V7SiO20 (space group P-1) | r²SCAN+U | highest magnetic moment on any atom 0.37 Bohr magnetons | magnetization 0.00 T | magnetic energy difference ΔE = E_other − EFM (lowest-energy other order) -10 meV per magnetic atom
LiTa3Os4 (space group Im-3m), (100) face | r2SCAN | electron work function 3.43 eV
Chevrel-phase YMo6S8, (10-11) face, slab: large | r2SCAN | Ead of C using r²SCAN 3.23 eV | Ead of O using r²SCAN 0.03 eV | carbon adsorption energy minus oxygen adsorption energy with the r2SCAN meta-GGA functional 3.20 eV
RuBe3 (space group P63/mmc) | r2SCAN | magnetic moment per atom 0.00 μB per atom